## rutile vanadium dioxide (0 0 1) surface in P42/mnm, tetragonal, 5.6 Å thin film
PBE results
remark: doubtful: it includes the strain energy of another functional's geometry
surface energy: 0.93 J/m2

## hafnium disulphide (HfS2), nanosheet
HSE06 results
ionization energy: 6.91 eV